Simulation summary

At the SCAN+rVV10 level, monoclinic C9H10N2 (P2_1) shows a calculated min. direct gap of 4.363 eV.
At the SevenNet-0 (machine-learned potential) level, CsAgCdSe2 (I-4m2) shows a formation energy per atom of -0.71 eV atom⁻¹.